First-principles data

AgCo2Ir (R-3m); r²SCAN; density of states within about 0.2 eV of the Fermi energy 0.811 states/eV per atom; spin polarization near EF -39.82 %; largest local spin magnetic moment μ_spin 2.006 μB
Sr4RhAg2 (C2/m), (110) surface, 8.8 Å film; HSE12; density of states within about 0.2 eV of the Fermi energy 0.516 states/eV per atom
Ge2NbRu3(110) slab (P4/mmm), slab thickness = 4.2 Å; rev-vdW-DF2; density of states within about 0.2 eV of the Fermi energy 1.048 states/eV per atom
YZr3 (P63/mmc), (0001) surface, 10.4 Å film; vdW-DF2; density of states within about 0.2 eV of the Fermi energy 1.284 states/eV per atom
CoV (Pm-3m), (110) surface, 6.1 Å film; GGA-PBEsol; density of states within about 0.2 eV of the Fermi energy 1.168 states/eV per atom; spin polarization near EF 33.79 %; largest local spin magnetic moment μ_spin 1.045 μB
Au2Ga2Sb (P63/mmc), (0001) surface, 19.2 Å film; PBEsol+D3(BJ) (remark: doubtful); density of states within about 0.2 eV of the Fermi energy 0.273 states/eV per atom
AuPdSn(110) slab (I4mm), slab thickness = 10.0 Å; HSE; density of states within about 0.2 eV of the Fermi energy 0.232 states/eV per atom
NiV5(010) slab (Cmmm), slab thickness = 12.0 Å; v2-sregTM; density of states within about 0.2 eV of the Fermi energy 1.536 states/eV per atom
InLa5Se4 (I4/m); HSE; density of states within about 0.2 eV of the Fermi energy 0.358 states/eV per atom
AuCuSn(110) slab (F-43m), slab thickness = 10.7 Å; optB86b-vdW (remark: doubtful); density of states within about 0.2 eV of the Fermi energy 0.394 states/eV per atom
CaIrIn2 (Cmcm); HSE; density of states within about 0.2 eV of the Fermi energy 0.371 states/eV per atom
IrTa8(110) slab (I4/mmm), slab thickness = 6.8 Å; r²SCAN; density of states within about 0.2 eV of the Fermi energy 0.921 states/eV per atom
BaCa2Mg (P4mm), (110) surface, 8.7 Å film; r2SCAN+SOC (remark: doubtful); density of states within about 0.2 eV of the Fermi energy 1.272 states/eV per atom
Cs4PtO4 (I4/m); TM; density of states within about 0.2 eV of the Fermi energy 1.113 states/eV per atom
BaPtSr(11-20) slab (P3m1), slab thickness = 11.0 Å; rev-vdW-DF2; density of states within about 0.2 eV of the Fermi energy 0.473 states/eV per atom
Ir5Sc4Ti(110) slab (P4/mmm), slab thickness = 4.4 Å; GGA-PBEsol (remark: doubtful); density of states within about 0.2 eV of the Fermi energy 0.643 states/eV per atom